| compound | symmetry | case | theory | remark | result |
|---|---|---|---|---|---|
| the reaction AlH2I* → AlH2* + I* on Al-terminated θ-CuAl2(001) | - | - | r2SCAN+rVV10//rev-vdW-DF2 | the same calculation in rev-vdW-DF2 missed its lab check | activation energy (Ea) relative to the adsorbed reactant state 0.18 eV; transition-state energy referenced to the vapour-phase reactant -1.95 eV |
| the gas-phase reaction Fe(CO)4(py) → Fe(CO)3(py) + CO | - | py: pyridine | ωB97M-V//PBE0-D3(BJ) | this method missed its lab check; unsure, as CCSD(T) disagrees; a ground state's spin is unsure | bond dissociation enthalpy (BDE) at 298 K 97.9 kJ/mol; Gibbs free energy of reaction at 298 K and 1 bar 40 kJ/mol; Gibbs free energy of reaction at 500 K and 1 bar 1 kJ/mol; Gibbs free energy of reaction at 700 K and 1 bar -38 kJ/mol |
| the reaction CHCHCH* → CHCHC* + H* on Rh(211) | - | - | r2SCAN+rVV10//rev-vdW-DF2 | not checked against measurements; the slab's lower magnetic state isn't used | reaction energy with each species adsorbed separately -0.59 eV |
| gas-phase reaction MnCl3 → MnCl2 + Cl | - | - | ωB97M-V//PBE0-D3(BJ) | - | bond dissociation enthalpy (BDE) at 298 K 159.8 kJ/mol; Gibbs free energy of reaction at 298 K and 1 bar 128 kJ/mol; Gibbs free energy of reaction at 500 K and 1 bar 106 kJ/mol; Gibbs free energy of reaction at 700 K and 1 bar 84 kJ/mol |
| Si(110) surface with all other sites capped by H | - | band of the scissor of SiH2 bonded to Cl and Si (one mode per cell) at the reacting site after the step SiH2Cl2(g) → SiH2Cl* + Cl* (at two bonded surface atoms (bare Si and bare Si)), cell area 1.3 nm² | DFT-PBEsol | not checked against measurements; the product may have lower forms | per-cell infrared absorption intensity for light polarized normal to the surface 0.8 km/mol |
| gas-phase dissociative electron attachment e⁻ + GeCl4(py) → GeCl3(py)⁻ (as loosely held pieces) + Cl | - | py: pyridine | ωB97M-V//ωB97X-D3(BJ) | not checked against measurements | thermodynamic energy threshold E_thr at 0 K -0.31 eV |
| amorphous-phase InGaZnO4 | - | O atom (bonded to 2 In, 1 Ga and 1 Zn; 3.43 Å from the defect) at an O vacancy holding one H (charge +1; as H on metal; the missing O was bonded to 1 In, 1 Ga and 1 Zn; nearest metals Zn at 2.0 Å, Ga at 2.0 Å, In at 2.5 Å, Ga at 2.7 Å and Ga at 3.1 Å) | DFT (r2SCAN) | not checked against measurements; a learned potential made the glass; without the cell's charged background, about 0.2 eV higher per unit of positive charge; with the core hole its sign may differ | initial-state chemical shift of the O 1s binding energy from its mean in the defect-free film 0.11 eV; defect-induced initial-state shift in the O 1s binding energy of the same atom 0.06 eV |
| dried amorphous SiO2, with strained, exposed Si and 1.4 free OH per nm² | - | reaction Ru(tmm)(CO)3 → Ru(tmm)(CO)2* + CO (Ru(tmm)(CO)3 = tricarbonyl(trimethylenemethane)ruthenium) at a full inhibitor layer of aniline (bound by aniline → C6H6N* + H*; 1.4 per nm²), less one molecule per cell,, 1.45 nm² cell, gas at 10 Pa | transition-state theory on HSE06-D3(BJ)//r2SCAN+rVV10 | not checked against measurements; an unconfirmed saddle; one patch of a glass that a learned potential made; the slab has a lower form; with estimated vibrations | common logarithm of the net per-site reaction rate in s⁻¹ at 150 °C, competition from other reactions ignored -15.3; common logarithm of the net per-site reaction rate in s⁻¹ at 250 °C, competition from other reactions ignored -12.6; common logarithm of the net per-site reaction rate in s⁻¹ at 350 °C, competition from other reactions ignored -10.7 |
| gas-phase dissociative ionization e⁻ + WO2(OMe) → WO(OMe) + O⁺ + 2 e⁻ | - | - | ωB97M-V//ωB97X-D3(BJ) | not checked against measurements | thermodynamic energy threshold E_thr at 0 K 20.92 eV |
| gas-phase dissociative ionization e⁻ + Te(iPr)F → Te(iPr)⁺ + F + 2 e⁻ | - | - | B2GP-PLYP-D3(BJ)//ωB97X-D3(BJ) | not checked against measurements | thermodynamic energy threshold E_thr at 0 K 11.56 eV |
| gaseous Hf(OH) | - | name: hydroxohafnium | ωB97M-V without VV10//ωB97X-D3(BJ) | not checked against measurements | static electronic polarizability (αxx + αyy + αzz)/3 13.9 Å³ |
| Br⁻ + BeBr⁺ ion-pair channel of gas-phase BeBr2 under electron impact | - | - | B2GP-PLYP-D3(BJ)//ωB97X-D3(BJ) | not checked against measurements | thermodynamic energy threshold E_thr at 0 K 10.03 eV |
| Al(C2H5)2F adsorbed on Al-terminated Al3Ta(110) | - | - | rev-vdW-DF2 | - | change in zero-point energy upon adsorption 0 eV; net Bader charge of the adsorbate -0.94 e; adsorption-induced work function shift Δφ for a surface area of 1.4 nm² per adsorbate -0.17 eV; harmonic ν_max of the adsorbate 2995 1/cm |
| zinc-blende Si0.5Ge0.5 | F-43m, No. 216 | germanium–silicon divacancy, an ordered alloy, charge -2, spin 1, about Cs symmetry, nucleus: Si with 4 Ge at 2.40 to 2.42 Å, 8.06 Å from the atom with the most spin, mean of 2 alike | hybrid DFT (HSE06) | - | net unpaired spin inside the atomic Voronoi polyhedron 0.017 electrons; s-orbital spin population in the atom's PAW sphere 0.001 electrons; p-projected spin magnetization within the atom's PAW sphere 0.006 electrons |
| gaseous LuF3 | - | name: lutetium trifluoride | binary-encounter-Bethe (BEB) theory on Hartree-Fock orbitals with an ωB97M-V threshold | not checked against measurements; its ionization threshold is unsure; Hartree-Fock's electronic state may differ from DFT's | maximum total electron-impact ionization cross section 6.62 Å²; incident electron energy at maximum ionization cross section 126 eV |
| corundum (alumina) | - | O-site As, relaxed off-site As, interstitial–vacancy-like configuration, defect charge +5 | hybrid DFT (HSE06) | its small supercell probably lowers the symmetry; rough, as an atom is too loosely held to be harmonic | on-site force constant of As along the softest direction 6.5 eV/Å²; As self-force constant in the principal direction of intermediate stiffness 35.9 eV/Å²; on-site force constant of As along the stiffest direction 38.8 eV/Å² |
| anatase TiO2 | I41/amd | Fe on Ti's site, charge +2, spin 2, about Cs symmetry, nucleus: Ti with 6 O at 1.89 to 2.03 Å, 3.02 Å from the atom with the most spin | r2SCAN on HSE06 geometries | not checked against measurements; a lower, rearranged state exists; the sign means little, as η is near 1 | quadrupole coupling constant eQV_zz/h for titanium-47 -8.27 MHz |
| the gas-phase ion-pair formation e⁻ + Sn(SiH3)2 → Sn(SiH3)⁺ + SiH3⁻ + e⁻ | - | - | CCSD(T)//ωB97X-D3(BJ) | not checked against measurements | thermodynamic energy threshold E_thr at 0 K 7.96 eV |
| Br-atom loss on electron ionization of gaseous WOBr4 (products: WOBr3⁺ + Br + 2 e⁻) | - | - | ωB97M-V//ωB97X-D3(BJ) | not checked against measurements | thermodynamic energy threshold E_thr at 0 K 9.82 eV |
| elementary step CH3CO* + O* → CH2CO* + OH* on Ni(111) | - | - | rev-vdW-DF2 | not checked against measurements | reaction energy with each species adsorbed separately 0.42 eV |
| individual Co adatom on the Ru(0001) slab with all fcc sites occupied by H atoms | - | - | transition-state theory on RPBE with r2SCAN+rVV10's prefactor | the same calculation in r2SCAN+rVV10 missed its lab check on barriers | hopping rate per path in the easiest direction at 25 °C 5.2e+06 s⁻¹; hopping rate per path in the easiest direction at 100 °C 7.8e+07 s⁻¹; hopping rate per path in the easiest direction at 250 °C 1.7e+09 s⁻¹; hopping rate per path in the easiest direction at 400 °C 9.6e+09 s⁻¹ |
| amorphous InZnO_x (In/Zn = 1/1) | - | In atom (bonded to 5 O at 2.04 to 2.26 Å), quenched sample no. 4, free of defects | r2SCAN with semicore states | such values missed their lab check, which had only other elements; a learned potential made the glass | C_Q(¹¹⁵In) 113 MHz |
| gas-phase reaction Hf(CH3)2Cp2 + SiH(OSiH3)3 → Hf(Si(OSiH3)3)(CH3)2Cp + CpH | - | second reactant: a molecular model of a hydride; surface modeled: silica | transition-state theory with Eckart tunneling on PBE0-D3(BJ)//ωB97X-D3(BJ) | not checked against measurements | log10 of the high-pressure-limit rate constant (cm³ molecule⁻¹ s⁻¹) at 100 °C -48.0; log10 of the high-pressure-limit rate constant (cm³ molecule⁻¹ s⁻¹) at 200 °C -41.6; log10 of the high-pressure-limit rate constant (cm³ molecule⁻¹ s⁻¹) at 300 °C -37.4; log10 of the high-pressure-limit rate constant (cm³ molecule⁻¹ s⁻¹) at 400 °C -34.4 |
| α-germanium | - | H in an interstitial position, at the measured lattice, charge -1, C3v symmetry, local vibrational mode: the 2nd highest of 2, a bend or wag of H across its bond to Ge, 2-fold degenerate | DFT (r2SCAN) | the cell may be too small | fraction of the mode's kinetic energy localized on the defect's H atom 0.99 |